First-principles data

DFT-r2SCAN gives intermetallic Ag₄Au₃In (space group C2/m) a closest Ag–Au contact distance of 2.90 Å and a closest Au–In contact distance of 2.90 Å.

DFT-r2SCAN gives Cl3 Nd3 O6 U1 (space group P6₃/m) a closest U–O contact distance of 2.09 Å, a closest Nd–O contact distance of 2.41 Å and a closest Nd–Cl contact distance of 2.99 Å.

r²SCAN+U predicts that SrPuO4 (space group C2/m) has a closest Pu–O contact distance of 1.94 Å and a closest Sr–O contact distance of 2.52 Å.

r²SCAN+rVV10 predicts that Ni1 S2 Se4 Ta2 (space group C2/m) has a closest Ni–S contact distance of 2.18 Å, a closest Ni–Se contact distance of 2.33 Å, a closest Ta–S contact distance of 2.47 Å and a closest Ta–Se contact distance of 2.61 Å.

DFT-r2SCAN gives C1 O5 Sm2 (space group Cmcm) a closest C–O contact distance of 1.27 Å and a closest Sm–O contact distance of 2.34 Å.

DFT-r2SCAN gives Cs₂PuO₃ (cesium plutonium oxide) (space group Cmc2₁) a closest Pu–O contact distance of 2.03 Å and a closest Cs–O contact distance of 2.99 Å.

DFT-r2SCAN gives Hf15Zr (space group P-6m2) a nearest-neighbour Hf–Hf distance of 3.12 Å and a closest Hf–Zr contact distance of 3.14 Å.

r²SCAN+rVV10 gives Br1 Cl1 K1 (space group C2/m) a nearest-neighbour Br–Br distance of 2.40 Å, a closest Br–Cl contact distance of 2.88 Å and a closest K–Cl contact distance of 3.08 Å.

DFT-r2SCAN predicts that Tl3Cr2HfS6 (space group C2/m) has a closest Cr–S contact distance of 2.44 Å, a closest Hf–S contact distance of 2.54 Å and a closest Tl–S contact distance of 3.27 Å.

DFT-r2SCAN predicts that Li₅Cu₄P₆ (lithium copper phosphide) (space group Immm) has a nearest-neighbour P–P distance of 2.16 Å, a closest Cu–P contact distance of 2.30 Å and a closest Li–P contact distance of 2.58 Å.

DFT-r2SCAN predicts that intermetallic La₂RhGa₇ (space group P-4m2) has a nearest-neighbour Ga–Ga distance of 2.53 Å, a closest Rh–Ga contact distance of 2.53 Å and a closest La–Ga contact distance of 3.29 Å.

DFT-r2SCAN predicts that full-Heusler Rh₂FeSn (space group Fm-3m) has a closest Rh–Fe contact distance of 2.69 Å and a closest Rh–Sn contact distance of 2.69 Å.

DFT-r2SCAN gives Rb4PtSi2O7 (space group P-1) a closest Si–O contact distance of 1.59 Å, a closest Pt–O contact distance of 2.06 Å and a closest Rb–O contact distance of 2.80 Å.

DFT-r2SCAN predicts that Li₄RhOsO₆ (lithium rhodium osmium oxide) (space group C2) has a closest Os–O contact distance of 1.98 Å, a closest Rh–O contact distance of 2.05 Å and a closest Li–O contact distance of 2.07 Å.

r²SCAN+U predicts that Ba2Cu2CrF12 (space group P-1) has a closest Cr–F contact distance of 1.80 Å, a closest Cu–F contact distance of 1.86 Å and a closest Ba–F contact distance of 2.71 Å.

DFT-r2SCAN gives NiMn₅S₈ (nickel manganese sulfide) (space group F-43m) a closest Ni–S contact distance of 2.24 Å and a closest Mn–S contact distance of 2.32 Å.

r²SCAN+rVV10 predicts that USn₂Se₄ (uranium tin selenide) (space group Pbam) has a closest Sn–Se contact distance of 2.74 Å and a closest U–Se contact distance of 2.82 Å.

DFT-r2SCAN gives intermetallic CuAu₅Zn₈ (space group I-4) a closest Cu–Zn contact distance of 2.48 Å and a closest Au–Zn contact distance of 2.58 Å.

DFT-r2SCAN gives LaPtGa₂Si (lanthanum platinum gallium silicide) (space group I4mm) a closest Pt–Si contact distance of 2.34 Å, a closest Pt–Ga contact distance of 2.50 Å and a closest La–Si contact distance of 3.18 Å.

DFT-r2SCAN gives intermetallic CaPd₅Au₇ (space group Imm2) a nearest-neighbour Pd–Pd distance of 2.68 Å, a closest Pd–Au contact distance of 2.69 Å and a closest Ca–Au contact distance of 3.06 Å.

DFT-r2SCAN gives RbAgTiF₆ (rubidium silver titanium fluoride) (space group P312) a closest Ti–F contact distance of 1.88 Å, a closest Ag–F contact distance of 2.45 Å and a closest Rb–F contact distance of 2.83 Å.

DFT-r2SCAN predicts that Sc2ZrSe4 (space group C2/m) has a closest Sc–Se contact distance of 2.68 Å and a closest Zr–Se contact distance of 2.70 Å.

DFT-r2SCAN gives intermetallic Y₄PtZn₃ (space group P4/mmm) a closest Y–Pt contact distance of 3.02 Å and a closest Y–Zn contact distance of 3.05 Å.

r²SCAN+rVV10 gives Mg₃InSe₄ (magnesium indium selenide) (space group P-43m) a closest Mg–Se contact distance of 2.58 Å and a closest In–Se contact distance of 2.77 Å.